compound & space group & functional & remark & energy relative to the 2H phase [meV atom⁻¹] \\
\hline
rhombohedral TaSe$_2$ & R$\bar{3}$m & DFT (LDA) & doubtful: it includes the strain energy of another functional's geometry & 21.68 \\
trigonal ReTe$_2$ & P$\bar{3}$m1 & MACE-MPA-0 (machine-learned potential) & doubtful: it includes the strain energy of another functional's geometry & 60.71 \\